Calculated properties

[rMS-RPBEl] In2AlAs3 (C2221, #20), (110) surface plane, 5.6-Å-thick slab (remark: doubtful: it includes the strain energy of another functional's geometry): surface energy = 0.6 J/m2
[HSE06] ordered In0.5Ga0.5N (Pm, #6), Ga-site Si (site 2 of 3), sublattice concentration 1/6 (remark: doubtful: it includes the strain energy of another functional's geometry): substitution energy = -0.4 eV
[r²SCAN] W3S4Te2 (Cm, #8), 2D sheet, 2L: calculated band gap = 0.5 eV
[HSE06] FeCo6Ga3 (P21/m, #11), (010) surface plane, 8.0-Å-thick slab: work function = 4.5 eV
[r²SCAN] SnGeSi10 (P3m1, #156), Si-site As (site 9 of 10), sublattice concentration 1/40: calculated gap between filled and empty levels = 0.000 eV
[PBEsol] Sn2Si6C7Ge (R3m, #160): density of states within about 0.4 eV of the Fermi level = 0.107 states/eV per atom
[r2SCAN+rVV10] Ti8Al2C3NO2 (Cm) (remark: doubtful: it includes the strain energy of another functional's geometry): energy of mixing from Ti4AlC2O and Ti4AlN2O in the P-6m2 structure = -15.71 meV/atom
[OFR2] LaIrRhAs2 (P4/nmm): calculated band gap = 0.0 eV
[HSE06+D3(BJ)] TiCl2 (Fmm2): calculated widest gap near the Fermi level = 1.289 eV, calculated gap between filled and empty levels = 1.289 eV
[r2SCAN+SOC] ZrCl (zirconium(I) chloride), neutral vacant Zr site in a sheet, Zr-rich limit, 36-atom supercell (remark: doubtful: it includes the strain energy of another functional's geometry): formation energy = 2.8 eV
[optB88-vdW] Ti6AlPb (P-3m1, #164): density of states within about 0.4 eV of the Fermi level = 1.170 states/eV per atom
[HISS] Ca3SO5 (Imm2): calculated band gap = 4.2 eV